Computed values

| crystal | symmetry | case | experiment | method | remark | result |
|---|---|---|---|---|---|---|
| Heusler LiNi2Ge | Fm-3m | Au substituting for Ni, 1 in 16 | - | DFT (r2SCAN) | - | lattice constant a 5.667 Å; doped-site bond distance d_avg, averaged over the 8 nearest neighbours 2.544 Å; volume change per atom 2.697 % |
| hexagonal Mo3TiTe8 | P-6m2, No. 187 | - | - | r²SCAN+rVV10 | - | lattice constant a 3.589 Å; cell parameter along the c axis 28.18 Å |
| hexagonal CuBaSb | P6_3/mmc, No. 194 | - | a = 4.614, c = 9.412 Å (BeZrSi type) | DFT (r2SCAN) | - | lattice constant a 4.584 Å; cell parameter along the c axis 9.625 Å |
| Rh2Te | P31m | - | - | DFT (r2SCAN) | - | lattice constant a 6.814 Å; cell parameter along the c axis 3.740 Å |
| B20 nickel monosilicide | - | Ge(Si), site fraction 1/16 | - | DFT (r2SCAN) | - | lattice constant a 4.478 Å; doped-site bond distance d_avg, averaged over the 7 nearest neighbours 2.453 Å; volume change per atom 0.918 % |
| monoclinic Ag2RuSOF4 | Cm, No. 8 | - | - | rev-vdW-DF2 | doubtful | lattice constant a 9.926 Å |
| beta-hafnium molybdate | - | Bi(Hf), site fraction 1/4 | - | DFT (r2SCAN) | - | lattice constant a 11.52 Å; b 7.966 Å; cell parameter along the c axis 7.517 Å; doped-site bond distance d_avg, averaged over the 8 nearest neighbours 2.310 Å; volume change per atom 2.445 % |
| Sn2Ge3STe4 | Cm | Li substituting for Ge (6-fold site), 1 in 9 | - | DFT (r2SCAN) | - | lattice constant a 7.622 Å; b 21.05 Å; cell parameter along the c axis 4.496 Å; doped-site bond distance d_avg, averaged over the 6 nearest neighbours 3.101 Å; volume change per atom -2.263 % |
| hexagonal Ga3Zn6Sr2 | P-62m, No. 189 | - | - | DFT (r2SCAN) | - | lattice constant a 7.762 Å; cell parameter along the c axis 4.249 Å; crystal density 5.818 g/cm3; average nearest-neighbor distance 2.676 Å; minimum distance between any two atoms 2.520 Å |
| tetragonal PtCoMn6 | P4/mmm, No. 123 | Fe(Co), site fraction 1/4 | - | DFT-PBEsol | doubtful | lattice constant a 3.579 Å; cell parameter along the c axis 7.082 Å; doped-site bond distance d_avg, averaged over the 12 nearest neighbours 2.475 Å; volume change per atom -0.065 % |
| orthorhombic AgCs4Br3 | Cmmm, No. 65 | - | - | hybrid DFT (HSE06) | - | lattice constant a 10.57 Å; b 14.90 Å; cell parameter along the c axis 5.256 Å; crystal density 3.526 g/cm3; average nearest-neighbor distance 3.691 Å; mean separation ⟨d⟩ between silver and its 6 closest neighbors 3.798 Å |
| monoclinic Ge5Se6 | C2/m, No. 12 | - | - | DFT-PBEsol | - | lattice constant a 6.608 Å; b 11.52 Å; cell parameter along the c axis 6.685 Å |
| Sr4SiGe3 | Pmm2 | Ga substituting for Ge (site 1 of 3), 1 in 12 | - | DFT (r2SCAN) | - | lattice constant a 4.164 Å; b 4.833 Å; cell parameter along the c axis 11.38 Å; doped-site bond distance d_avg, averaged over the 2 nearest neighbours 2.630 Å; volume change per atom 0.376 % |
| Zn3N2 | Ia-3 | Se substituting for N (site 1 of 2), 1 in 16 | - | DFT (r2SCAN) | - | lattice constant a 9.879 Å; doped-site bond distance d_avg, averaged over the 6 nearest neighbours 2.534 Å; volume change per atom 5.105 % |
| tetragonal PdPt6V | P4/mmm, No. 123 | - | - | DFT-PBEsol | - | lattice constant a 3.878 Å; cell parameter along the c axis 7.766 Å |
| monoclinic Ta2ZrMgO8 | P2, No. 3 | P(O) (site 2 of 4), site fraction 1/16 | - | hybrid DFT (HSE06) | - | lattice constant a 4.844 Å; b 5.820 Å; cell parameter along the c axis 5.182 Å; doped-site bond distance d_avg, averaged over the 3 nearest neighbours 2.473 Å; volume change per atom 4.773 % |
| In6TeS2Se3 | Cm | - | - | r²SCAN+D3(BJ) | - | lattice constant a 17.12 Å; b 4.029 Å; cell parameter along the c axis 12.73 Å; crystal density 5.202 g/cm3; average nearest-neighbor distance 2.603 Å; β (conventional cell) 125.7 degrees |
| orthorhombic Cu2Ag2O3 | Fddd, No. 70 | As(O) (next to 4 Cu), site fraction 1/12 | - | DFT-PBEsol | - | lattice constant a 8.426 Å; b 8.436 Å; cell parameter along the c axis 10.71 Å; doped-site bond distance d_avg, averaged over the 4 nearest neighbours 2.258 Å; volume change per atom 4.504 % |
| MgGa2HfO6 | R3 | Li substituting for Mg, 1 in 4 | - | DFT (r2SCAN) | - | lattice constant a 5.129 Å; cell parameter along the c axis 13.79 Å; doped-site bond distance d_avg, averaged over the 6 nearest neighbours 2.142 Å; volume change per atom 0.032 % |
| tetragonal Zn4Zr5Sc | P4/mmm, No. 123 | Ga(Zn) (site 1 of 2), site fraction 1/16 | - | DFT (r2SCAN) | - | lattice constant a 3.307 Å; cell parameter along the c axis 17.84 Å; doped-site bond distance d_avg, averaged over the 8 nearest neighbours 2.904 Å; volume change per atom 0.059 % |
| monoclinic ZnSc4S2 | P2_1/m, No. 11 | P(S), site fraction 1/8 | - | DFT (r2SCAN) | - | lattice constant a 3.670 Å; b 12.57 Å; cell parameter along the c axis 6.248 Å; doped-site bond distance d_avg, averaged over the 6 nearest neighbours 2.552 Å; volume change per atom 0.596 % |
| Hf2Ta3VC6 | C2/m | - | - | DFT (r2SCAN) | - | lattice constant a 10.51 Å; b 3.165 Å; cell parameter along the c axis 8.977 Å; crystal density 12.60 g/cm3; average nearest-neighbor distance 2.199 Å; β (conventional cell) 115.5 degrees |
| NbW2Mo | Fm-3m | Ta substituting for Nb, 6.25% Ta | - | DFT (r2SCAN) | - | lattice constant a 6.386 Å; doped-site bond distance d_avg, averaged over the 8 nearest neighbours 2.769 Å; volume change per atom 0.136 % |
| tetragonal InAuBa2O4 | P4/mmm, No. 123 | Tl(In), site fraction 1/4 | - | DFT (r2SCAN) | - | lattice constant a 4.179 Å; cell parameter along the c axis 8.590 Å; doped-site bond distance d_avg, averaged over the 6 nearest neighbours 2.207 Å; volume change per atom 1.632 % |